Simulation summary

At the RPBE level, tetragonal HfWTe₈ (space group P422) shows a calculated band gap of 0.0 eV.
At the HSE06 level, YSc2N3 (space group P-3m1) (-0.8% uniaxial strain along [1-100]) (remark: doubtful: the step to a band edge, which was taken from another method's bands, may not hold here) shows a calculated band gap of 0.9 eV.
According to r2SCAN, tetragonal PbCuTe₂ (space group P4/mmm) has a calculated band gap of 0.0 eV.
According to HSEsol, monoclinic CdNiSi₂O₆ (space group C2/c) has a calculated band gap of 4.1 eV.
At the PBEsol level, LiScSTe (space group Pmm2) shows a calculated band gap of 0.0 eV.
At the vdW-DF-cx level, monoclinic In₄AlAs₅ (space group Cm) (remark: doubtful: the gap is so narrow that the bands may be crossed or inverted) shows a calculated band gap of 0.1 eV.
According to SCAN, tetragonal Si₂GeSn (space group P-4m2) has a calculated band gap of 0.4 eV.
At the HSE06@PBE level, trigonal Mo₂SeTe₃ (space group P3m1) (ε = +2% along [0001], all other strain components zero) shows a calculated band gap of 1.1 eV.
At the SCAN level, SrCaHf2O6 (space group P4/mmm) shows a calculated band gap of 4.2 eV.
According to HSE06@PBE, trigonal SnSiC₂ (space group P3m1) (P3m1-ordered, unlike-pair fraction 12%) has a calculated band gap of 1.8 eV.
At the PBEsol level, tetragonal Ruddlesden-Popper Sr₃Hf₂O₇ shows a calculated band gap of 3.6 eV.
As measured, Ta2O5 (phase not stated) has a band gap of 4.0 eV (n-type). At the optB88-vdW level, orthorhombic Ta₂O₅ (space group Pmmn) shows a calculated band gap of 2.4 eV.
At the HSE06@PBE level, rhombohedral K₄CdP₂ (space group R-3m) (under uniaxial strain of +1% in the [0001] direction) shows a calculated band gap of 1.6 eV.
Experiment gives ZnGeN2 (Pna21) a band gap of 3.2 eV. According to PBE0@PBE, rhombohedral ZnGeN₂ (space group R-3m) has a calculated band gap of 2.4 eV.
According to PBE0@PBE, CdSnO2 (space group P21/m) (at 2 GPa) has a calculated band gap of 1.7 eV.
Experimentally, ZnSe0.5Te0.5 (alloy, F-43m) has a band gap of 2.3 eV. At the LDA level, trigonal Zn₂SeTe (space group P3m1) shows a calculated band gap of 0.4 eV.